Simulation summary

Within r²SCAN, orthorhombic potassium tantalum nitride (KTaN2) (Pna2_1) is found to have a magnetic moment of 0.0 μB per atom.
Within PBEsol, LiIrPtAl (F-43m) is found to have a resistivity at 300 K of a square wire 8 nm wide of 11.8 μΩ cm.
hexagonal intermetallic SrCaTl14 (P-6m2) was studied in PBEsol, at 300 K with vibrations, where its volume at 300 K with vibrations by PBEsol equals 29.31 Å³ per atom.
Within r²SCAN+rVV10, TlTi2O4 (Immm) (remark: the magnetic order is undecided) is found to have a largest atomic moment of 0.16 μB, a magnetisation of 0.00 T, a size of the spin polarisation at Fermi level of 0.0 % and a lead of parallel spins over the best other order of -0.3 meV per magnetic atom.
cubic strontium osmium hydride (Sr2OsH6) (Fm-3m) was studied in HSE06, where its calculated least direct gap equals 3.76 eV.
cubic nickel beryllium silicide (Ni3Be2Si2) (Pn-3m) was studied in a learned potential, on a structure that the potential relaxed and DFT didn't, where its volume by a learned potential, on a structure that it relaxed and DFT didn't equals 10.74 Å³ per atom, its formation energy by a learned potential, on a structure that it relaxed and DFT didn't equals -0.377 eV per atom and its energy above rivals by a learned potential, on a structure that it relaxed and DFT didn't equals 85 meV per atom.
tetragonal sodium barium titanium nitride (Na2BaTi2N4) (I4_1/acd) was studied in r²SCAN with independent particles and HSE06's gap, at 589 nm, where its birefringence at 589 nm, if that lies below the direct gap equals 0.106 and its refractive index at 589 nm, if that lies below the direct gap equals 2.52.
cubic sodium barium bismuth oxide (NaBa3Bi4O12) (Im-3m) was studied in r²SCAN, where its width of the hyperbolic range of photon energy equals 0.00 eV, its least plasma energy over polarisations equals 3.94 eV, its plasmonic quality −ε1/ε2 at 633 nm equals 0.00, its contrast of the reflectance between polarisations at 633 nm equals 0 points, its ratio of the second-greatest to the greatest of the three principal plasma energies equals 1 and its mean ε2 of the transitions between bands from 800 to 2500 nm equals 0.6.